First-principles data

A neutral O vacancy (next to 1 Cr and 2 Sc) in Sc2IrCrO8 (Cmmm) (24-atom cell) was studied in r²SCAN, where its mean outward shift of the defect site's first shell of neighbours equals 0.210 Å and its largest shift of a host atom equals 0.350 Å.
Neutral antimony on the copper site in EuCuSb (P63/mmc) (24 atoms/cell) was studied in GGA-PBEsol, where its mean outward shift of the defect site's first shell of neighbours equals 0.303 Å and its largest shift of a host atom equals 0.303 Å.
Within HSE, a neutral fluorine vacancy defect (6-fold site) in CsK2PdF5 (P4/mbm) (36 atoms/cell) (remark: doubtful: a label or description may not fit the structure that was computed) is found to have a mean outward shift of the defect site's first shell of neighbours of -0.122 Å.
Within r²SCAN, a neutral iron vacancy defect (site 2 of 3) in Fe3Co (I4/mmm) (32 atoms/cell) is found to have a mean outward shift of the defect site's first shell of neighbours of -0.072 Å and a largest shift of a host atom of 0.164 Å.
Neutral arsenic on the phosphorus site (next to 4 Ga) in InGaPAs (P-4m2) (32 atoms/cell) was studied in HSE, where its mean outward shift of the defect site's first shell of neighbours equals 0.060 Å and its largest shift of a host atom equals 0.060 Å.
Within r²SCAN, a neutral tantalum vacancy defect (site 2 of 2) in HfTaNbN3 (P3m1) (48 atoms/cell) is found to have a mean outward shift of the defect site's first shell of neighbours of 0.057 Å and a largest shift of a host atom of 0.103 Å.
Within r²SCAN, a neutral S vacancy (site 3 of 3) in Y8S7 (I4/mmm) (30-atom cell) is found to have a mean outward shift of the defect site's first shell of neighbours of 0.006 Å and a largest shift of a host atom of 0.047 Å.
Within r²SCAN, a neutral yttrium vacancy defect in Y2ScN3 (Cmc21) (36 atoms/cell) is found to have a mean outward shift of the defect site's first shell of neighbours of 0.220 Å and a largest shift of a host atom of 0.318 Å.
Within r²SCAN, a neutral rubidium vacancy defect in CsRbS2 (Imm2) (32 atoms/cell) is found to have a mean outward shift of the defect site's first shell of neighbours of 0.324 Å and a largest shift of a host atom of 0.435 Å.
A neutral Pt-on-Cu antisite (next to 4 Au, 6 Cu and 2 Pt) in Pt2Au2Cu3 (P-1) (28-atom cell) was studied in r²SCAN, where its mean outward shift of the defect site's first shell of neighbours equals 0.021 Å and its largest shift of a host atom equals 0.088 Å.
Within r²SCAN, a neutral aluminum vacancy defect (next to 5 Al, 4 Co and 1 Sc) in ScCo4Al8 (I4/mmm) (26 atoms/cell) is found to have a mean outward shift of the defect site's first shell of neighbours of -0.017 Å and a largest shift of a host atom of 0.259 Å.
Within r²SCAN, a neutral zinc vacancy defect (6-fold site) in Zn4SnGeO8 (C2/m) (28 atoms/cell) is found to have a mean outward shift of the defect site's first shell of neighbours of 0.091 Å and a largest shift of a host atom of 0.184 Å.